| compound | space group | functional | elastic stiffness constant C$_{11}$ [GPa] | elastic stiffness constant C$_{12}$ [GPa] | elastic stiffness constant C$_{13}$ [GPa] | elastic stiffness constant C$_{22}$ [GPa] | elastic stiffness constant C$_{23}$ [GPa] | elastic stiffness constant C$_{33}$ [GPa] |
|---|---|---|---|---|---|---|---|---|
| orthorhombic Ru$_4$NbTi$_3$ | Pmmm, orthorhombic | DFT (r2SCAN) | 434 | 138 | 137 | 378 | 193 | 377 |